Calculated properties

HSE run on orthorhombic AuCu (space group Pmma, #51), neutral missing Cu atom, in the copper-rich limit, using a cell of 32 atoms (remark: doubtful: it includes the strain energy of another functional's geometry) finished: ΔEf = 0.68 eV
r2SCAN+D4 run on monoclinic ordered Cd₀.₄Hg₀.₂Zn₀.₄S (space group Cm, #8), neutral antisite Hg on the Zn sublattice (site 2 of 2), 30-atom supercell, elemental reference states finished: ΔEf = 1.56 eV
r²SCAN run on rhombohedral ZnSe (space group R3m, #160), neutral missing Se atom (site 2 of 4), in the selenium-rich limit, using a cell of 32 atoms finished: ΔEf = 3.99 eV
BEEF-vdW run on LaCu7O12 (space group Im-3), neutral Cu vacancy (6-fold site), 40-atom cell, from the pure elements (remark: doubtful: it includes the strain energy of another functional's geometry) finished: ΔEf = 3.49 eV
DFT-LDA run on monoclinic La₄GePTe₂ (space group P2/m, #10), neutral antisite Te on the P sublattice, 32-atom supercell, elemental reference states (remark: doubtful: it includes the strain energy of another functional's geometry) finished: ΔEf = -0.39 eV
MACE-MPA-0 (machine-learned potential) run on monoclinic Ir₂Ga (space group P2/m, #10), neutral missing Ir atom (next to 2 Ga and 10 Ir), in the gallium-rich limit, using a cell of 24 atoms finished: ΔEf = 1.33 eV
vdW-DF3-opt2 run on hexagonal TaNb₂VN₄ (space group P6̄m2, #187), neutral antisite Ta on the vanadium sublattice, 32-atom supercell, elemental reference states finished: ΔEf = -0.30 eV
r2SCAN+rVV10 run on trigonal ZrPtS₃Se (space group P3m1, #156), neutral antisite Zr on the Pt sublattice, 24-atom supercell, elemental reference states (remark: doubtful: it includes the strain energy of another functional's geometry) finished: ΔEf = -2.89 eV
PET-OMat-S (machine-learned potential) run on rhombohedral SnGe₅Si₈ (space group R3m, #160), neutral antisite Sn on the Ge sublattice (site 1 of 5), 42-atom supercell, elemental reference states finished: ΔEf = 0.43 eV
r2SCAN+rVV10 run on triclinic TiSn₂PtSe₈ (space group P1, #1), neutral missing Se atom (site 7 of 8), 24-atom supercell, elemental reference states finished: ΔEf = 2.08 eV
r²SCAN run on orthorhombic SrPb₃S₄ (space group Cmmm, #65), neutral missing Sr atom, 32-atom supercell, elemental reference states finished: ΔEf = 6.59 eV
r²SCAN run on triclinic Mo₂NiAl₉ (space group P1, #1), neutral interstitial N, 36-atom supercell, elemental reference states finished: ΔEf = -0.07 eV